DFT results

Task: estimate the r²SCAN+rVV10 result for hexagonal GaMo3Te3 (space group P63/m).
Answer: ε2^inter(0.5 eV) 0.03, ε2^inter(0.75 eV) 0.76, ε2^inter(1 eV) 1.7, ε2^inter(1.25 eV) 7.1, ε2^inter(1.5 eV) 9.0 and ε2^inter(2 eV) 22

Task: estimate the DFT-r2SCAN result for Cu2HgGeSe2S2 (space group Fmm2).
Answer: elastic tensor component C44 34.6 GPa, elastic tensor component C55 33.9 GPa and elastic tensor component C66 16.3 GPa

Q: What does DFT-r2SCAN give for monoclinic Ag3IrF6 (space group P21/c)?
A: The elastic tensor component C46 is -4.1 GPa.

Task: estimate the DFT-r2SCAN result for tetragonal La3Pd7Ga2 (space group I4/mmm).
Answer: plasma frequency ωp 3.18 eV, root mean square (RMS) electron velocity on the Fermi surface 4.26 ×10⁵ m/s, product of resistivity and mean free path 24.3 ×10⁻¹⁶ Ω m², min. plasma freq. 3.08 eV, ħω_p (max) 3.37 eV and resistivity scaling figure of merit ρλ for the best axis 23.6 ×10⁻¹⁶ Ω m²

Q: What does DFT-r2SCAN give for orthorhombic IrPd3Ge2 (space group Ibam)?
A: The absorption cross section per particle volume (C_abs/V) for a small sphere immersed in water, 400 to 700 nm is 12 μm²/μm³ and the absorption cross section per particle volume (C_abs/V) for a small sphere immersed in water, 700 to 1350 nm is 5.0 μm²/μm³.

Q: What does DFT-r2SCAN give for orthorhombic Zr3IrPd2 (space group Cmmm)?
A: The elastic tensor component C11 is 231 GPa, the elastic tensor component C12 is 137 GPa, the elastic tensor component C13 is 158 GPa, the elastic tensor component C22 is 181 GPa, the elastic tensor component C23 is 129 GPa and the elastic tensor component C33 is 185 GPa.

Task: estimate the DFT-r2SCAN result for MgAlB4 (space group Pbam).
Answer: formation enthalpy -0.14 eV per atom

Task: estimate the DFT-r2SCAN result for rhombohedral In4GaSn2 (space group R-3m) (remark: metallic, and in good metals electrons carry most of the heat).
Answer: bulk/shear modulus ratio 4.60, longitudinal elastic wave velocity (vl) 2.91 km s⁻¹, transverse acoustic velocity 1.19 km s⁻¹, average sound velocity 1.35 km s⁻¹, θD 133 K and amorphous limit of the lattice thermal conductivity 0.32 W/m·K

Task: estimate the r²SCAN+rVV10 result for monoclinic RbTiPo2 (space group C2/c).
Answer: avg. Bader charge (Rb) 0.80 e, avg. Bader charge (Ti) 1.28 e and avg. Bader charge (Po) -1.04 e

Task: estimate the DFT-r2SCAN result for monoclinic Ti8GaSb2 (space group C2/m).
Answer: net magnetization 0.00 Bohr magnetons per atom

Task: estimate the DFT-r2SCAN result for hexagonal Zr6TiGa2 (space group P-62m).
Answer: Vzz at the Ti nucleus 1.14 ×10²¹ V/m², electric field gradient asymmetry η at the titanium nucleus 0.00, unsigned quadrupole coupling constant (QCC) of Ti 6.79 MHz, highest-frequency Ti NQR line 1.46 MHz, Vzz at the Ga nucleus 1.75 ×10²¹ V/m² and electric field gradient asymmetry η at the gallium nucleus 0.00

Task: estimate the DFT-r2SCAN result for BaAlSn2 (space group Cmcm).
Answer: absorption cross section per particle volume (C_abs/V) for a small sphere immersed in water, 400 to 700 nm 14 μm²/μm³ and absorption cross section per particle volume (C_abs/V) for a small sphere immersed in water, 700 to 1350 nm 6.5 μm²/μm³

Q: What does DFT-r2SCAN give for orthorhombic DyIr2B2 (space group Fddd)?
A: The shear modulus μ is 52.2 GPa, the tensile modulus is 145 GPa, the Poisson's ratio ν is 0.39, the density is 13 g cm⁻³, the hydrostatic bulk modulus is 211 GPa and the universal elastic anisotropy (AU) is 3.9.

Q: What does DFT-r2SCAN give for orthorhombic barium imide (BaNH) (space group Cmcm)?
A: The VB1–VB2 splitting is 0.00 eV.

Task: estimate the DFT-HSE06 result for MgMn2O4 (space group I41/a).
Answer: calculated direct band gap 2.91 eV

Q: What does DFT-r2SCAN give for rhombohedral KTbO2 (space group R-3m)?
A: The conduction-band density-of-states effective mass is 1.5 m₀, the CB effective density of states at 300 K is 4.6e+19 cm^-3, the ΔE to next CB is 2.48 eV, the hole effective mass mp* is 2.1 m₀, the density-of-states mass md* for holes is 4.2 m₀ and the effective valence band density of states (300 K) is 2.2e+20 cm^-3.

Task: estimate the DFT-r2SCAN result for orthorhombic Na3AuH4 (space group Pmn21).
Answer: 5d orbital population per Au atom (occupied states) 9.7, occupied Au 5d band center relative to the valence band maximum -3.89 eV, 1s orbital population per H atom (occupied states) 1.5 and occupied H 1s band center relative to the valence band maximum -3.46 eV

Q: What does DFT-r2SCAN give for triclinic Ag3Cu3P2S8 (space group P1)?
A: The elastic tensor component C44 is 18.6 GPa, the elastic tensor component C55 is 23.5 GPa, the elastic tensor component C66 is 19.6 GPa, the elastic tensor component C14 is 2.4 GPa, the elastic tensor component C15 is 1.5 GPa and the elastic tensor component C16 is 3.1 GPa.

Task: estimate the DFT-r2SCAN result for tetragonal MgRh2Bi (space group I4/mmm).
Answer: minimum Mg–Rh interatomic distance 2.81 Å and minimum Rh–Bi interatomic distance 2.81 Å

Q: What does DFT-r2SCAN give for Cd3ZnS4 (space group P-43m)?
A: The effective mass of electrons is 0.17 m₀.

Q: What does DFT-r2SCAN give for rhombohedral Sr2CuO2Cl (space group R-3m)?
A: The electron eff. mass (ab plane) is 0.90 m₀ and the electron m* (∥ c) is 0.95 m₀.

Q: What does DFT-r2SCAN give for Hf5Sn3N (space group P63/mcm)?
A: The Hf 5d contribution to N(EF) in states per eV per Hf atom is 0.62, the Sn 5s contribution to N(EF) in states per eV per Sn atom is 0.004, the Sn 5p contribution to N(EF) in states per eV per Sn atom is 0.096 and the N 2p contribution to N(EF) in states per eV per N atom is 0.070.

Task: estimate the DFT-HSE06 result for Na2LiNp3Se6 (space group C2/m).
Answer: calculated direct band gap 1.60 eV

Task: estimate the r²SCAN+rVV10 result for triclinic C28H20N4O10 (space group P-1).
Answer: formation enthalpy -0.24 eV per atom